Calculated properties

Calculations on trigonal intermetallic Ba3Ca2Au4Zn2 (space group P-3m1, #164) with DFT-r2SCAN yield a unscreened plasma energy of free electrons of 3.06 eV, a least unscreened plasma energy over polarisations of 2.55 eV, a lowest plasmon of 3.69 eV, a width of clear window above plasmon of 0.00 eV, a plasmonic quality −ε1/ε2 at 633 nm of 1.0 and a sunlight absorbed by an opaque piece of 33 %.

Calculations on triclinic CaAsO3 (space group P-1, #2) with DFT-r2SCAN yield an elastic constant (C45) of 4.8 GPa, an elastic constant (C46) of 4.1 GPa and an elastic constant (C56) of 10.8 GPa.